Computed values

Calculations on rhombohedral InZnPS (space group #160) with strained cells' levels (r2SCAN, without spin-orbit coupling) yield a hole deformation potential of 3.2 eV.
Calculations on orthorhombic MgOHF (space group #62) with strained cells' levels (r2SCAN, without spin-orbit coupling) yield a hole deformation potential of 1.7 eV.